DFT results

Compound	Symmetry	Case	Method	Calculated band-gap energy [eV]	observed
CaNi2Sb2	P4/nmm	-	PBEsol+DMFT	0.00	-
SbTeO	I4/mmm	-	sX-LDA	0.00	-
Mn5Ni	Amm2	+1% uniaxial deformation along [010]	PBEsol	0.00	-
K2PbCd2Te4	C2/m	under uniaxial strain of +2% in the [100] direction, other dimensions fixed	HSE06	1.72	-
CaGe4O9	C2	under biaxial strain of +1% in the (010) plane, other dimensions fixed	GW (G₀W₀@r2SCAN)	5.63	-
In5GaAs2Sb4	Cm	under biaxial strain of +1% in the (010) plane, other dimensions fixed	PBEsol	0.00	-
BaSrCu3O5	C2/m	C2/m order with 100% unlike pairs	LDA	0.00	-
Nb4W5	I4/mmm	+2.4% uniaxial deformation along [110]	HSE06	0.00	-
B1 TaC	-	(111) plane strained biaxially by -2.4%	HSE12	0.00	-
RuPt	Pmma	same cell size and shape as FePt	HSE06	0.00	-
Sc4CdCu2Zn	R-3m	+1.5% biaxial strain in the (0001) plane, other dimensions held	BEEF-vdW	0.00	-
LaCoIr	Imma	at 20 GPa	HSE06	0.00	-
TiSn2O6	P-31m	ordered P-31m structure with 33% unlike-atom pairs	HSE06	3.59	-
GeSe3	P21/m	-	LDA	0.00	GeSe3 (amorphous): optical gap 2.12 eV (film, evaporated, annealed at 250 C, Tauc plot)
SrRh2SiGe	I4mm	-	SCAN	0.00	-
C10H10Br4N2Zn	P21/c	-	CAM-B3LYP	5.71	-